{"formula": "SrPb2Te3", "sg": "P-3m1, No. 164", "xc": "LDA (VWN)", "hole eff. mass (directional harmonic avg.) [m0]": 0.254}
{"formula": "C10H10Cl4N2Pt", "sg": "C2/m, No. 12", "xc": "HSE06+D3(BJ)", "remark": "doubtful", "hole eff. mass (directional harmonic avg.) [m0]": 5.062}
{"formula": "GeIBr2", "sg": "C2/m, No. 12", "xc": "r2SCAN+D3(BJ)", "hole eff. mass (directional harmonic avg.) [m0]": 2.169}
{"formula": "C10H4F3NO2S", "sg": "P21/c", "case": "at 2 GPa", "xc": "rVV10", "remark": "doubtful", "hole eff. mass (directional harmonic avg.) [m0]": 4.534}
{"formula": "ordered WSe0.25Te1.75", "sg": "Pm, No. 6", "case": "+0.8% strain applied along the [100] axis", "xc": "LDA", "hole eff. mass (directional harmonic avg.) [m0]": 1.238}
{"formula": "Cs2CdSbH", "sg": "P21/m, No. 11", "xc": "HSE06", "remark": "doubtful", "hole eff. mass (directional harmonic avg.) [m0]": 2.352}
{"formula": "TiSHCl", "sg": "R3m", "case": "+1.6% biaxial strain in the (0001) plane", "xc": "r2SCAN+D3(BJ)", "hole eff. mass (directional harmonic avg.) [m0]": 1.214, "strain energy per atom [meV per atom]": 5.541, "half-trace of the in-plane stress tensor (compression negative) [GPa]": 3.699}
{"formula": "HfO2", "sg": "Pa-3, No. 205", "case": "constrained to the PtO2 lattice", "xc": "PBEsol+U", "remark": "doubtful", "hole eff. mass (directional harmonic avg.) [m0]": 0.941}